AlNiRhY$_2$ (space group Imm2) by PBEsol -> volume 18.9 Å³/atom
Y4Ag3Zn (space group P4/mmm) by PBEsol -> volume 22.7 Å³/atom
Rh$_2$TaHf$_3$ (space group P4/mmm) by r²SCAN -> volume 18.0 Å³/atom
Sr2Ni3 (space group Cmce) by r²SCAN -> volume 20.0 Å³/atom